Computed values

PBEsol run on Sn2GeSiO8 [Cmmm], -2% uniaxial strain along [010] finished: volume = 10 Å³ per atom
PBE run on MnSe2 [Pa-3, no. 205], ferromagnetic (001) planes stacked antiferromagnetically finished: net magnetic moment = 0.0 μB per atom [experimental value: MnSe2 (P-3m1): saturation moment per atom = 1.3 μB (monolayer, film, approximate, MBE-grown on GaSe-seeded GaAs)]
PET-OMat-S (machine-learned potential) run on NScZr3 [Cmcm, no. 63] finished: formation energy = -0.7 eV per atom
PBE run on Nb3VO8 [P2/m], -4.5% biaxial strain in the (001) plane finished: lattice constant a = 4.613 Å, lattice constant b = 2.851 Å, lattice constant c = 10.15 Å, density = 5.696 g/cm³, mean distance to the nearest neighbour = 1.981 Å, shortest distance from V to its first shell of neighbours = 1.974 Å
r2SCAN run on pyrite-type OsS2 [Pa-3, no. 205] (remark: without LO-TO splitting) finished: highest zone-center phonon frequency = 460 cm⁻¹
r2SCAN run on Ge4Sn [I-4m2, no. 119] finished: lowest optical phonon at the zone centre (negative if imaginary) = 49.85 cm⁻¹
PBE+D4 run on Cd2SSe [P3m1, no. 156] finished: hole mass (harmonic mean over directions) = 0.253 m_e
PBEsol run on CoMnNi2 [Pmmm, no. 47] (remark: not the ground state) finished: net magnetic moment = 1.3 μB per atom
PET-OMat-S (machine-learned potential) run on Cu2MgMn3O8 [R-3m, no. 166] (remark: without LO-TO splitting) finished: highest zone-center phonon frequency = 570 cm⁻¹
PBEsol run on CuZn4O5 [R3m] finished: volume = 12 Å³ per atom
PBEsol run on PdPtSiSn [Pmc21, no. 26] finished: lattice constant a = 3.705 Å, lattice constant b = 6.424 Å, lattice constant c = 5.768 Å, density = 10.84 g/cm³, mean distance to the nearest neighbour = 2.458 Å, shortest distance from Pt to its first shell of neighbours = 2.473 Å
r2SCAN run on Co8Si3Ge [Pm], spins ferromagnetic finished: density of states within about 0.4 eV of the Fermi level = 0.662 states/eV per atom, spin polarisation near the Fermi level = -39.07 %, largest spin moment on one atom = 1.151 μB
revPBE run on Au3NiSn4 [P-3m1, no. 164] finished: volume = 23 Å³ per atom
PBEsol run on HgZn3Se2Te2 [Pmm2] finished: bulk modulus = 54 GPa
PET-OMAD-S (machine-learned potential) run on Ga3N7Sc3Y [R3m, no. 160] finished: volume = 11 Å³ per atom
PET-OMat-S (machine-learned potential) run on WTiV2O8 [P2/m], at 4 GPa finished: volume = 11 Å³ per atom
PBE run on Ba2O6RuTa [Fm-3m, no. 225] finished: net magnetic moment = 0.1 μB per atom
PBE run on SSeTeZn3 [P3m1, no. 156] finished: volume = 24 Å³ per atom
PBEsol run on C4Ta2TiV [C2/m, no. 12] finished: volume = 10 Å³ per atom
mBJ run on AgGaSSe [Cc, no. 9] finished: hole mass (harmonic mean over directions) = 0.581 m_e
r2SCAN run on Al2NbNi [I-4m2, no. 119] finished: formation energy = -0.3 eV per atom
HSE06 run on I2Mn, sheet finished: ionization potential = 6.5 eV
PET-OMat-S (machine-learned potential) run on Fe2PdRu [Pmmm, no. 47] finished: shear modulus (Hill average) = 88.91 GPa, Young's modulus (Hill average) = 214.0 GPa, Poisson's ratio (Hill average) = 0.203, longitudinal speed of sound in a polycrystal = 4.864 km/s, transverse speed of sound in a polycrystal = 2.968 km/s, elastic Debye temperature = 413.7 K
WC run on CuBiNF [P3m1] (remark: without LO-TO splitting) finished: highest zone-center phonon frequency = 639 cm⁻¹
PBE run on Ge2LuNi2 [I4/mmm, no. 139] (remark: without LO-TO splitting) finished: highest zone-center phonon frequency = 260 cm⁻¹
LDA+U run on CrAlO2Cl2 [Pmm2], -1.5% uniaxial strain along [010] (remark: doubtful) finished: hole mass (harmonic mean over directions) = 1.032 m_e
PBEsol run on Al2Ni [I4/mmm, no. 139], +1% (001) biaxial strain finished: lattice constant a = 3.174 Å, lattice constant c = 7.904 Å, density = 4.699 g/cm³, mean distance to the nearest neighbour = 2.528 Å, shortest distance from Al to its first shell of neighbours = 2.507 Å, longest distance from Al to its first shell of neighbours = 2.699 Å
r2SCAN+rVV10 run on S2Se4Sn2Ti [P3m1, no. 156], under uniaxial strain of +2% in the [11-20] direction (remark: doubtful: the gap is so narrow that the bands may be crossed or inverted) finished: theoretical smallest direct gap = 0.351 eV
PBEsol run on Ge8Mo2NbW [Pmmm, no. 47], uniaxially strained by +2% along [100], zero transverse strain finished: theoretical band gap = 0.0 eV
MACE-MPA-0+D3(BJ) (machine-learned potential) run on AlGa3In2N6 [Cm, no. 8] finished: bulk modulus = 153 GPa
PET-OMat-S (machine-learned potential) run on MgZnO2 [R-3m], on the lattice of MgMnO2 finished: lowest optical phonon at the zone centre (negative if imaginary) = 127.0 cm⁻¹
rev-vdW-DF2 run on HfZrTiN3 [P3m1], +1% uniaxial strain along [0001] finished: density of states within about 0.2 eV of the Fermi level = 0.356 states/eV per atom